First-principles data

r2SCAN meta-GGA predicts that MgLaRu₂Ge₂ (P4mm, #99) has an energy of formation of -0.58 eV/atom. rMS-RPBEl gives LaNiGa₃ (I-4m2, #119) an energy of formation of -0.59 eV/atom. SevenNet-l3i5 (machine-learned potential) gives Ti₄AuIn₃ (P4/mmm, #123) an energy of formation of -0.25 eV/atom. PET-OMat-S (machine-learned potential) gives Na₂CaPbCl₆ (R3, #146) an energy of formation of -1.96 eV/atom.